{"formula": "LaScAgGa", "sg": "F-43m", "case": "(110) surface, 12.6 Å film", "xc": "r²SCAN", "surface energy [J/m²]": 0.95}
{"formula": "K2NiF4-type ZrBa₂O₄", "case": "(100) surface, 8.3 Å thick film", "xc": "r²SCAN", "surface energy [J/m²]": 0.93}
{"formula": "tetragonal Zn₂RuSc₂", "sg": "I4/mmm", "case": "(101) surface, 12.6 Å thick film", "xc": "HSE12s", "remark": "doubtful: it includes the strain energy of another functional's geometry", "surface energy [J/m²]": 1.84}
{"formula": "monoclinic TaCuSrS₄", "sg": "P2₁/m", "case": "(110) surface, 9.2 Å thick film", "xc": "r²SCAN", "surface energy [J/m²]": 0.38}
{"formula": "Ca3Pd2Au", "sg": "Cmmm", "case": "(010) surface, 14.8 Å film", "xc": "MS-B86bl", "remark": "doubtful: it includes the strain energy of another functional's geometry", "surface energy [J/m²]": 0.68}
{"formula": "orthorhombic In₄Au₃Sb₂", "sg": "Immm", "case": "(010) surface, 4.7 Å thick film", "xc": "mBEEF", "remark": "doubtful: it includes the strain energy of another functional's geometry", "surface energy [J/m²]": 0.44}
{"formula": "orthorhombic Ca₂SnO₄ (calcium orthostannate)", "sg": "Pbam", "case": "(100) surface, 11.5 Å thick film", "xc": "HSE", "surface energy [J/m²]": 1.65}
{"formula": "tetragonal NbTlNa₂O₄", "sg": "I4̄2m", "case": "(100) surface, 5.9 Å thick film", "xc": "MACE-MPA-0 (machine-learned potential)", "surface energy [J/m²]": 0.39}
{"formula": "orthorhombic AlPtCa", "sg": "Pbcm", "case": "(010) surface, 3.8 Å thick film", "xc": "GGA-PBEsol", "surface energy [J/m²]": 1.40}
{"formula": "cubic ZnCoRhTi", "sg": "F4̄3m", "case": "(110) surface, 8.3 Å thick film", "xc": "r2SCAN+rVV10", "surface energy [J/m²]": 2.63}
{"formula": "RhGeTe", "sg": "Pbca", "case": "(100) surface, 9.5 Å film", "xc": "PET-OMat-S (machine-learned potential)", "surface energy [J/m²]": 0.93}
{"formula": "brookite TiO2", "sg": "Pbca", "case": "(010) surface, 13.8 Å film", "measured": "TiO2 (brookite, Pbca): mean surface energy = 1 J/m² (calorimetry)", "xc": "r²SCAN", "surface energy [J/m²]": 1.17}